Calculated properties

compound, system, theory, remark, result
a free-standing (110) film of 3 cation layers cut from non-polar orthorhombic (Pbcn) ZrO2, "indexed on a 5.0 × 5.6 × 5.2 Å cell, bare", r²SCAN+rVV10, not checked against measurements; the Pbcn crystal isn't quite a minimum; it may have no barrier to the lower form; only metastable, average bond length d_avg of surface O coordinated to 2 metal atoms 2.00 Å; average Bader charge of 2-fold coordinated surface O -1.26 e; average bond length d_avg of surface O coordinated to 3 metal atoms 2.14 Å; average Bader charge of 3-fold coordinated surface O -1.32 e; average bond length d_avg of surface O coordinated to 4 metal atoms 2.22 Å; average Bader charge of 4-fold coordinated surface O -1.34 e
amorphous InGaZnO4, "Zn atom (bonded to 5 O; 3.61 Å from the defect) at an O vacancy (charge 0; the missing O was bonded to 3 In and 1 Zn; nearest metals In at 1.5 Å, In at 2.0 Å, In at 2.4 Å, Zn at 2.5 Å and Zn at 3.1 Å)", r2SCAN meta-GGA, "such values missed their lab check; a learned potential made the glass; the sign means little, as η is near 1", nuclear quadrupole coupling constant C_Q of ⁶⁷Zn 24.3 MHz; EFG tensor asymmetry 0.95
"OH* on CH2CHCH2-precovered Mo(110), 2.7 CH2CHCH2 nm⁻²", periodic surface cell of 1.12 square nanometres, rev-vdW-DF2, -, net atoms-in-molecules (AIM) charge of the adsorbate -0.66 e; ΔΦ_ads -0.28 eV; largest harmonic frequency of the adsorbed species 3590 cm^-1
dissociation of adsorbed CN into C* and N* on Ni(111), -, optB88-vdW//rev-vdW-DF2, not checked against measurements, reaction energy with each species adsorbed separately 0.45 eV
an isolated pair of neutral F and Ti atoms, "lowest electronic state found, relative to the separate atoms", scalar-relativistic CCSD(T), not checked against measurements, pair interaction energy at an interatomic distance of 0.9 Å 47.14 eV; pair interaction energy at an interatomic distance of 1 Å 27.69 eV; pair interaction energy at an interatomic distance of 1.1 Å 15.03 eV; pair interaction energy at an interatomic distance of 1.2 Å 6.583 eV; pair interaction energy at an interatomic distance of 1.3 Å 1.116 eV; pair interaction energy at an interatomic distance of 1.4 Å -2.224 eV
gaseous MgBr2, name: magnesium dibromide, r²SCAN-D4//ωB97X-D3(BJ), this method's mean absolute error is over its lab check's limit, ionisation energy (vertical) 10.07 eV
gaseous CH3CH(CH3)NH2, 10 Pa mixed with 100 Pa of N2, unimolecular rate theory on ωB97M(2)//PBE0-D3(BJ), the same calculation in ωB97M-V missed its lab check on main-group rates, "decadic logarithm of the maximum total rate coefficient for single-step unimolecular decomposition in s⁻¹ at 100 °C -27.2; decadic logarithm of the maximum total rate coefficient for single-step unimolecular decomposition in s⁻¹ at 200 °C -18.5; decadic logarithm of the maximum total rate coefficient for single-step unimolecular decomposition in s⁻¹ at 300 °C -12.4; decadic logarithm of the maximum total rate coefficient for single-step unimolecular decomposition in s⁻¹ at 400 °C -7.7; T(k_tot,upper = 0.01 s⁻¹) for one-step unimolecular decomposition 580 °C"
dissociation of SiHN(C(CH3)(NCH(CH3)2))(CH(CH3)2)* into SiN(C(CH3)(NCH(CH3)2))(CH(CH3)2)* and H* on Co/Si-terminated CoSi(100), -, harmonic transition-state theory on rev-vdW-DF2, this method missed its lab check on barriers, "base-10 logarithm of the forward reaction rate constant in s⁻¹ at 200 °C 8.9; base-10 logarithm of the forward reaction rate constant in s⁻¹ at 300 °C 9.7; base-10 logarithm of the forward reaction rate constant in s⁻¹ at 400 °C 10.2; log₁₀(k_−1/s⁻¹), reverse step, per site with θ = 1 for each reacting adsorbate, T = 300 °C 11.0"